Computed values

[GFN1-xTB (tight binding)] Al2 As1 P1 (P3m1, no. 156): mean atomic volume = 21.5 Å³/atom
[PBEsol] Fe2Ni (C2/m), +0.5% biaxial strain in the (001) plane: electronic density of states near the Fermi level (within about 0.2 eV) = 0.954 states/eV per atom, spin polarisation in the vicinity of the Fermi level = -11.73 %, maximum site-projected spin moment = 2.472 μB, E(ε) − E(0) = 0.353 meV per atom, average of the two in-plane principal stresses (tension taken as positive) = 0.992 GPa
[rSCAN] Sr2TiSnO6 (P4/mmm), at 6 GPa: calculated smallest valence-to-conduction band gap at the same k-point = 3.561 eV
[r2SCAN] YGa3Te4 (yttrium gallium telluride) (I422, no. 97): mean atomic volume = 27.0 Å³/atom
[PBEsol] Ca2TiSnO6 (P4/mmm): mean atomic volume = 12.2 Å³/atom
[PET-OMat-S (machine-learned potential)] C2 Si1 Zr1 (P6_3mc, no. 186) (remark: without LO-TO splitting): highest optical phonon frequency at Γ = 809 cm⁻¹
[PBE] Hf1 S5 Se1 Ti2 (P3m1, no. 156) (remark: doubtful): electronic density of states near the Fermi level (within about 0.2 eV) = 0.115 states/eV per atom
[r2SCAN] zincblende AlP (F-43m, no. 216): mean electronic dielectric constant ε∞ = 7.324, mean long-wavelength refractive index = 2.706, linear birefringence (e-ray index minus o-ray index) = 0.000 [observed: electronic permittivity = 7.5 (zinc-blende), refractive index = 3 (zincblende, 300 K)]